[DFT-r2SCAN] a-InGaZnO (In:Ga:Zn = 2:1:3), Ga atom (bonded to 4 O; 3.82 Å from the defect) at an O vacancy holding one H (charge +1; as H on metal; the missing O was bonded to 1 In and 2 Zn; nearest metals Zn at 1.8 Å, In at 2.0 Å, Zn at 2.6 Å, Zn at 3.4 Å and Zn at 3.4 Å) (remark: not checked against measurements; a learned potential made the glass; without the cell's charged background, about 0.2 eV higher per unit of positive charge; with the core hole its sign may differ): initial-state Ga 1s binding energy relative to the average for gallium in the defect-free film = 0.07 eV, initial-state Ga 1s core-level binding energy shift relative to the same atom in the defect-free structure = 0.07 eV